At the r²SCAN+D3(BJ) level, KBiZr2O6 [C2/m, monoclinic] shows a directionally averaged hole effective mass (harmonic mean) of 0.726 m_0.
At the BLYP level, Sr2YTaF12 [C222, orthorhombic] (remark: doubtful) shows a directionally averaged hole effective mass (harmonic mean) of 5.385 m_0.
According to rev-vdW-DF2, Sn2PtS4Se2 [P-3m1, trigonal] has a directionally averaged hole effective mass (harmonic mean) of 1.083 m_0.
According to PBE+D3, RbK5Cl6 [C2/m, monoclinic] (+0.75% (100) biaxial strain) has a directionally averaged hole effective mass (harmonic mean) of 1.805 m_0, an E(ε) − E(0) of 0.284 meV per atom and an average of the two in-plane principal stresses (tension taken as positive) of 0.180 GPa.
At the BLYP level, KBiO2 [R-3m, rhombohedral] (at p = 2.5 GPa) (remark: doubtful) shows a directionally averaged hole effective mass (harmonic mean) of 2.258 m_0.
According to DFT-PBE, cadmium dolomite (MgCdC2O6) (shear strain of +3.6% between the [1-100] and [0001] directions) (remark: doubtful) has a directionally averaged hole effective mass (harmonic mean) of 2.908 m_0.
According to PBE+D3(BJ), CsIF2 [R-3m, rhombohedral] has a directionally averaged hole effective mass (harmonic mean) of 2.111 m_0.
At the GLLB-SC level, Ca2OF2 [Cmmm, orthorhombic] (remark: doubtful) shows a directionally averaged hole effective mass (harmonic mean) of 3.454 m_0.
At the DFT-PBEsol level, NaLiY2S4 [P-1, triclinic] (ordered P-1 structure) (remark: doubtful: it relaxed to a cell whose proportions differ from the given one's by over 8%) shows a directionally averaged hole effective mass (harmonic mean) of 0.582 m_0 and an energy relative to the C2/m ordering of 21.99 meV per atom.
According to WC, ferroelectric orthorhombic zirconium dioxide has a directionally averaged hole effective mass (harmonic mean) of 1.931 m_0.
At the revPBE level, In3AlO6 [R3, rhombohedral] (+1.6% (0001) biaxial strain) shows a directionally averaged hole effective mass (harmonic mean) of 2.907 m_0.
According to DFT-PBEsol, RbAsF6 (rubidium hexafluoroarsenate) [R-3, rhombohedral] (remark: doubtful) has a directionally averaged hole effective mass (harmonic mean) of 7.809 m_0.
According to DFT (LDA), TiSiC2 [P3m1] has a directionally averaged hole effective mass (harmonic mean) of 0.770 m_0.
At the DFT-PBEsol level, La2O2Se (lanthanum oxyselenide) [P-3m1, trigonal] (+0.5% (10-10) biaxial strain) shows a directionally averaged hole effective mass (harmonic mean) of 0.947 m_0, an E(ε) − E(0) of 0.461 meV per atom and an average of the two in-plane principal stresses (tension taken as positive) of 0.828 GPa.
According to DFT-PBE, Cd2WMoO8 [P2] (-1.2% uniaxial strain along [001]) (remark: doubtful) has a directionally averaged hole effective mass (harmonic mean) of 1.181 m_0.
According to revPBE, CsSnClI2 [Pmmm, orthorhombic] has a directionally averaged hole effective mass (harmonic mean) of 0.459 m_0.